compound	space group	case	method	remark	result
rhombohedral Li$_3$Ti$_4$PdPt$_3$In$_3$Sn	R3m, #160	-	HSE06 with spin-orbit coupling	-	calculated band gap E$_g$ 0.97 eV
Ti6Al2O	P-3m1	-	r²SCAN	-	net spin moment 0.00 Bohr magnetons per atom
orthorhombic Be$_3$AlAsTe$_3$	Pmn2$_1$, #31	-	HSEsol	without LO-TO splitting	top zone-centre optical mode 552 1/cm
rhombohedral Th$_2$AsI$_2$	R$\bar{3}$m, #166	-	LDA	-	shear modulus 12 GPa; Young modulus 33 GPa
tetragonal Lu$_2$BiGa$_3$Mo$_2$O$_{12}$	I4$_1$/acd, #142	(110) facet	r2SCAN+U	-	specific surface energy 2.06 J m⁻²
Ti$_4$SiC$_3$ MAX phase	-	-	PBEsol with the coupling to phonons	-	electronic heat capacity coefficient γ$_{el}$ 10.23 mJ/(mol K²)
Sr4Si4C3	P21	temperature: 300	Boltzmann equation in r2SCAN	-	direction-averaged lattice contribution to the thermal conductivity at 300 K from Boltzmann transport theory at the r2SCAN level 0.70 W m⁻¹ K⁻¹; lowest directional κ$_L$ at 300 K (r2SCAN, phonon BTE) 0.55 W m⁻¹ K⁻¹; ratio of κ$_L$ in the most conductive direction to that in the least conductive at 300 K (Boltzmann transport, r²SCAN) 1.81; mode-averaged phonon linewidth normalized by frequency at 300 K with the r2SCAN meta-GGA 4.5 %; wave-like tunneling fraction of the lattice thermal conductivity at 300 K calculated with r2SCAN 35 %
Ti4CN3	R-3m	-	phonons alone in r2SCAN, at 300 K	-	conduction-electron mean free path at 300 K calculated with r2SCAN plus any correction for spin-orbit interaction 5.0 nm; phonon contribution to the electrical resistivity at 300 K at the r2SCAN level, with any spin-orbit coupling (SOC) correction included 18.29 μΩ·cm
tetragonal GeBrCl$_2$	P4/mmm, #123	-	r2SCAN+rVV10	-	shear modulus 24 GPa; Young modulus 60 GPa
Na2CaNb4O8	P-62m	gap: G0W0	the Bethe-Salpeter equation (on r2SCAN's bands, from G0W0's gap)	-	calculated excitation energy of the lowest bright exciton (using the G0W0 quasiparticle gap) 2.23 eV
trigonal Na$_5$C$_4$S$_2$	P$\bar{3}$m1, #164	-	r²SCAN	-	calculated band gap E$_g$ 0.00 eV
hexagonal AgScO$_2$	P6$_3$/mmc, #194	(21$\bar{3}$0) facet	r²SCAN	-	specific surface energy 1.08 J m⁻²
Be6PdPtTe8	Pmm2	-	r2SCAN+rVV10	-	net spin moment 0.00 Bohr magnetons per atom
orthorhombic AlGeF$_5$	P2$_1$2$_1$2$_1$, #19	-	r²SCAN	-	shear modulus 23 GPa; Young modulus 54 GPa
InGa2P3	P3m1	-	r2SCAN+rVV10	-	calculated direct band gap 1.44 eV
monoclinic YSiBr$_5$	P2$_1$/m, #11	-	r²SCAN	-	shear modulus 3 GPa; Young modulus 8 GPa